Calculated properties

## AlFe₂Ti (P4/mmm, no. 123)
PBEsol results
formation enthalpy: -0.45 eV atom⁻¹

## S₄SrY₂ (P2/m, no. 10)
PBEsol results
effective mass of electrons: 0.44 m_0

## RbKCu2C4 (P-4m2), 1 + 1 superlattice
MS-PBEl results
formation enthalpy: 0.26 eV atom⁻¹

## Au₂CuNi₂PdSn₄ (P3m1, no. 156), 1 + 1 superlattice
PET-OMat-S (machine-learned potential) results
Hill-averaged shear modulus G_H: 17.28 GPa
Hill-averaged Young's modulus: 48.97 GPa
elastic stiffness constant C11: 117.9 GPa
elastic stiffness constant C12: 100.2 GPa
elastic stiffness constant C13: 74.37 GPa
elastic stiffness constant C33: 156.6 GPa

## Nb3S (Pm-3n)
LDA (VWN) results
density of states within about 0.4 eV of the Fermi energy: 0.569 states/eV per atom

## Ca₂GeO₆Si (R3̄m, no. 166), 2 + 2 superlattice
SCAN results
effective mass of electrons: 0.31 m_0

## Cd₃MgS₂Se₂ (R3m, no. 160), 2 + 2 superlattice
TM results
directionally averaged hole effective mass (harmonic mean): 0.383 m_0

## CuFe₃Ir₄ (P4/mmm, no. 123)
r²SCAN results
remark: not the ground state; doubtful: it includes the strain energy of another functional's geometry
formation enthalpy: 0.05 eV atom⁻¹

## AsBiInP (P3m1, no. 156), 3 + 3 superlattice
PET-OMAD-S (machine-learned potential) results
formation enthalpy: 0.07 eV atom⁻¹

## Ni2Sn3 (P-3m1)
LAK results
remark: doubtful: it includes the strain energy of another functional's geometry
formation enthalpy: 0.17 eV atom⁻¹

## As₂In₂KNa (Cm, no. 8), 1 + 1 superlattice
PBEsol results
remark: doubtful: the gap is so narrow that the bands may be inverted
effective mass of electrons: 0.12 m_0

## Mg2SnSiN4 (Cm), 1 + 1 superlattice
AK13 results
mean high-frequency relative permittivity: 4.583
direction-averaged n(0): 2.141

## Bi₂CdZn₂ (P3̄m1, no. 164)
PBEsol results
formation enthalpy: 0.13 eV atom⁻¹

## BCRu₂ (P6̄m2, no. 187), 4 + 4 superlattice
r²SCAN results
formation enthalpy: 0.08 eV atom⁻¹

## Co₁₀CuPd (P6̄m2, no. 187), 1 + 1 superlattice
PBEsol results
volume per atom: 10.9 Å³/atom

## BaF₂PbSb₂Zn₂ (P4mm, no. 99), 1 + 1 superlattice
HSE06 results
remark: doubtful: it includes the strain energy of another functional's geometry
formation enthalpy: -1.42 eV atom⁻¹

## rock-salt AsIn (Fm3̄m, no. 225)
PBEsol results
density of states within about 0.4 eV of the Fermi energy: 0.523 states/eV per atom
Hill-averaged shear modulus G_H: 28.42 GPa
Hill-averaged Young's modulus: 75.37 GPa
elastic stiffness constant C11: 151.8 GPa
elastic stiffness constant C12: 32.48 GPa
elastic stiffness constant C44: 16.42 GPa
observed: AsIn (F-43m): shear modulus 28 GPa, Young's modulus 76 GPa (polycrystal)

## GeO₄Ti (P2₁, no. 4), 2 + 2 superlattice
r²SCAN results
remark: doubtful
directionally averaged hole effective mass (harmonic mean): 2.974 m_0

## Al₂CrGa₂Ti₄W (P2/m, no. 10), 2 + 2 superlattice
PET-OMat-S (machine-learned potential) results
volume per atom: 16.0 Å³/atom

## In4SeS (Amm2)
optB88-vdW results
density of states within about 0.4 eV of the Fermi energy: 0.288 states/eV per atom

## Al₃AsGa₃N₃P₂ (Pm, no. 6), 1 + 1 superlattice
SevenNet-0 (machine-learned potential) results
K_0: 83 GPa

## CoInNiPdSb (Pmc2₁, no. 26), 2 + 2 superlattice
PBEsol results
density: 9.509 g cm⁻³
mean NN distance: 2.516 Å
cell parameter a: 5.301 Å
b-axis lattice constant: 8.374 Å
unit-cell parameter c: 7.248 Å
average distance between Ni and its 11 nearest neighbours: 2.697 Å

## PbSSe (P2/m, no. 10), 1 + 1 superlattice
r²SCAN results
median of the energy distribution of optical transitions: 3.666 eV

## Ga₂Se₄Zn (P4̄2m, no. 111)
HLE17 results
remark: doubtful
directionally averaged hole effective mass (harmonic mean): 0.496 m_0